First-principles data

Calculations on the gas-phase conversion of RhCl3 to RhBrCl2 via protonolysis by HBr with release of HCl with ωB97X-D3(BJ) yield a length of the newly formed H–Cl bond in the second product of 1.28 Å and a BO_Mayer(H–Cl) of the new bond in product 2 of 0.99. With TASK on r2SCAN geometries, we obtain for a 3C-SiC crystal (F-43m) with 1.5×10²¹ thallium atoms per cubic centimeter incorporated on 3.12% of its carbon sites (periodic array of neutral dopants, at the undoped r2SCAN lattice, no spin-orbit coupling) (remark: not checked against measurements) a vVB/vVB,0 after unfolding, at the one-hole-per-dopant energy of 0.93, a spectral weight remaining in the unfolded VB where the Fermi level would lie for one hole per dopant of 68 %, a Tl orbital weight in the valence band at EF for one hole per dopant of 0.9 % and a pre-doping valence-band weight on the substituted host atom at the energy reached by one hole per dopant of 2.3 %. With HSE06 hybrid DFT, we obtain for interstitial oxygen in orthorhombic HfO2 (space group Pca2_1) (net spin 1 μB at charge -1 and 0 μB at charge -2) (remark: one charge is never the lowest (negative U); from an extrapolated curve; such barriers missed their lab check, and real ones can be far lower) a height of the crossing point above the initial-state minimum in the configuration coordinate diagram, hole capture at q = -2 of 0.04 eV. Calculations on the reaction of HF with the germanium silicate model compound GeF3-OSi(OH)3 to break the Ge–O bond under aqueous conditions (3 further explicit waters, etchant at 1 mol/L, an alternative to the lowest path found, associative path) with LC-ωPBE-D3(BJ)/SMD//B3LYP-D4 (remark: this method missed its lab check; rough, as a constrained structure stands in for a saddle) yield a ΔG‡ at 25 °C (maximum rise in G from the reactants or any prior minimum) of 51.5 kJ/mol. With r2SCAN meta-GGA, we obtain for SiO2/GaN(1-100) interface with a nearby oxygen vacancy (0.7 Å into the amorphous SiO2 from interface 1, total charge 0, reaction: the O vacancy + H2 → 2 H on its cations) (remark: one path at one site in one model; an end point may not be fully relaxed; more than one step, with one saddle converged; the path dips below its end; the end differs between HSE06 and r2SCAN; not checked against measurements) an energy of the transition state relative to the final state of 0.70 eV. With r2SCAN+rVV10, we obtain for the etch step (*O)3Si(OH) + HF(g) + NH3(g) → (*O)3SiF + H2O(g) + NH3(g) (HF replacing OH, with NH3 as the proton's relay) on hydroxylated α-cristobalite SiO2(101) with 4.9 single silanols per nm² (1.63 nm² cell) (remark: this method missed its lab check on barriers; a higher saddle may lie on the way; the saddle covers only a later part of the step) a transition-state energy relative to the separated reactants of -0.75 eV. Calculations on a shorted capacitor of polar (Pca21) Hf0.5Zr0.5O2 (001) between RuAl(110) electrodes (8 cation planes thick, ordered alloy, CsCl-type RuAl strained to fit the film, abrupt single-domain model, polarization counted from cubic fluorite, with 1/2 N added for each outermost cation at its top interface, polarized toward the top interface, at the interface that the polarization points away from) with r2SCAN+rVV10 (remark: not checked against measurements) yield a surface density of contacts between the film's Zr and the electrode's Al of 2.5 per nm², a min. contact length (film Zr to electrode Al) of 2.96 Å, a ⟨d⟩ of Zr(film)–Al(electrode) contacts of 2.98 Å, a surface density of contacts between the film's Hf and the electrode's Al of 5.0 per nm², a min. contact length (film Hf to electrode Al) of 3.08 Å and a ⟨d⟩ of Hf(film)–Al(electrode) contacts of 3.24 Å. Calculations on H interstitial in amorphous Sn-Zn-O (Sn:Zn = 1:2) with r2SCAN meta-GGA (remark: a learned potential made the glass; not checked against measurements; the RPA puts such levels lower in energy; some of its traps are shallow in r2SCAN, and may ionise in a larger cell) yield a standard deviation over samples of the +1/-1 transition level, between each charge's most stable site of 0.21 eV. With LAK with a full core hole on r2SCAN geometries, we obtain for an O atom (neighbours Ga at 1.83 Å (which has 5 O), Zn at 1.88 Å (4 O), Zn at 1.94 Å (4 O)) in amorphous Ga-Zn-O with Ga:Zn = 1:2 (defect-free, quenched sample 6, 1 eV broadening, energy scale calibrated to ZnO's measured peak) (remark: not checked against measurements; a learned potential made the glass) an O K-edge XAS peak cross-section (1st of 4 peaks) of 0.83 Mb, an O K-edge XAS peak cross-section (peak 2 of 4) of 0.81 Mb, an O K-edge absorption cross section at the 3rd of 4 peaks of 0.85 Mb and a σ_abs at the 4th of 4 O K-edge maxima of 0.42 Mb. Calculations on a Si dangling bond bonded to two Si atoms and one Ge atom near the SiO2/strained Si0.5Ge0.5(001) interface, Si0.5Ge0.5 at the in-plane lattice constant of Si (0.8 Å into the Si0.5Ge0.5 from interface 2, total charge 0, reaction: Si• + HCl → Si-Cl + H) with HSE06 + transition-state theory with a kT/h prefactor (remark: one path at one site in one model; a route with other bond changes is lower; the released atom ends up bonded, not free; not checked against measurements) yield an order of magnitude, log10(k/s⁻¹), of the forward rate with zero-point vibrational energy correction at 125 °C of 8.7, an order of magnitude, log10(k/s⁻¹), of the forward rate with zero-point vibrational energy correction at 400 °C of 10.6, a log10 of the reverse-reaction rate per second with zero-point vibrational energy correction, 125 °C of -3.4 and a log10 of the reverse-reaction rate per second with zero-point vibrational energy correction, 400 °C of 3.5. Calculations on an O atom (bonded to 2 Ga and 1 Zn; 2.55 Å from the defect) at an O vacancy (charge 0; the missing O was bonded to 2 Ga and 1 Zn; nearest metals Ga at 1.5 Å, Ga at 1.5 Å, Zn at 2.3 Å, Ga at 2.9 Å and Ga at 3.3 Å) in amorphous Ga-Zn oxide (Ga:Zn = 2:1) with LAK on r2SCAN geometries (remark: such values missed their lab check; a learned potential made the glass) yield a C_Q (e²qQ/h) of ¹⁷O of 4.74 MHz. With HSE06-D3//r2SCAN+rVV10, we obtain for NF3 adsorbed on GaN(0001), with OH on three in four of the top Ga atoms and H2O on the rest (coverage 0.95 per nm², intact) (remark: not checked against measurements; the slab has an unscreened polarization field; the surface is metastable, as it has a lower form; at best metastable, as a reacted form is lower in r2SCAN+rVV10) a binding energy to the surface (negative if bound) of -0.16 eV. With transition-state theory on rev-vdW-DF2//r2SCAN+rVV10, we obtain for the etch step *InF2 + HF(g) → *InF2-F + H (on 1 O), where F is shared with In and In (HF splitting its H-F bond; once the site has reacted with 2 HF) on pristine bixbyite In2O3(111) (1.78 nm² cell) (remark: not checked against measurements; a lower path may exist) a base-10 logarithm of the reaction rate in s⁻¹ per unoccupied site, starting from the gaseous reactant at 1 Torr and 600 °C of -0.4, a log10 of the elementary-step rate constant in s⁻¹ from the adsorbed state at T = 25 °C of -13.5, a log10 of the elementary-step rate constant in s⁻¹ from the adsorbed state at T = 250 °C of -2.4 and a log10 of the elementary-step rate constant in s⁻¹ from the adsorbed state at T = 600 °C of 3.5. With HSE06 hybrid DFT, we obtain for boron substituting for silicon paired with fluorine substituting for oxygen in tetragonal HfSiO4 (space group I4_1/amd) (charge +1, spin 1/2, about Cs symmetry, nucleus: B with 3 O at 1.35 to 1.43 Å, part of the defect, 1.43 Å from the atom with the most spin) (remark: in a test radical the isotropic part was over 25% off the all-electron value) an isotropic ¹¹B hyperfine coupling constant of -28.1 MHz and a ¹¹B anisotropic hyperfine constant b (A∥ = a + 2b) of 4.40 MHz. Calculations on an α-In2Se3-type monolayer of Ga2Se3 (at -4% biaxial strain, in a form with both metals fourfold, on the polar form's lattice) with r2SCAN meta-GGA (remark: not checked against measurements) yield an energy relative to the polar phase of 87.54 meV per 5-atom cell. With HSE06 hybrid DFT, we obtain for Sb on Y's site in cubic Y2O3 (space group Ia-3) (on the Y site with 6 O neighbours at a mean 2.28 Å, net spin 0 μB at charge -2 and 1 μB at charge -3) (remark: it has rearranged away from the named sites; one charge is never the lowest (negative U); one vibration describes it poorly; such values missed their lab check) a Huang–Rhys factor S for relaxation in charge state -2 from the geometry of charge state -3 of 96, an effective mode energy in charge state -2, one-dimensional -2/-3 configuration coordinate of 18 meV and an effective mode energy in charge state -3, one-dimensional -2/-3 configuration coordinate of 17 meV.